First-principles data

Within r2SCAN+rVV10, the removal of one surface atom as SiH4(g) on Si(111), each top Si atom capped by one H, after adsorption of 10.4 H nm⁻² (surface area of 1.15 nm² per cell) (remark: not checked against measurements; a rebuilt layer, which a real surface needn't reach; an upper bound) is found to have a ΔE_rem (minimum over sites found, any ligands supplied by the surface) of 4.05 eV.